interstitial O near the interface of amorphous Al2O3 on bixbyite In2O3(001), 0.0 Å into the amorphous Al2O3 from interface 2, bonded to 2 Al + 1 O at charge +2, bonded to 4 In at charge -2, Fermi level at the VBM of bixbyite In2O3, against O2 molecules by HISS (remark: one site in one model; not checked against measurements) -> defect formation energy in charge state +1 -0.25 eV, defect formation energy in charge state 0 1.16 eV
loss of one H atom from adsorbed CH3C(CH2)OH to the Al/Ru-terminated RuAl(110) surface, leaving CH3C(CH)OH* and H* by harmonic transition-state theory on r2SCAN+rVV10//rev-vdW-DF2 (remark: the same calculation in rev-vdW-DF2 missed its lab check on barriers; the slab's lower magnetic state isn't used) -> log10(k_1/s⁻¹), forward step, T = 200 °C 12.6, log10(k_1/s⁻¹), forward step, T = 300 °C 12.7, log10(k_1/s⁻¹), forward step, T = 400 °C 12.8, log10 of the backward rate constant in site⁻¹ s⁻¹ at 300 °C and unit coverages 7.0, log₁₀ of the surface reaction probability per collision from the gas phase at 300 °C 0.0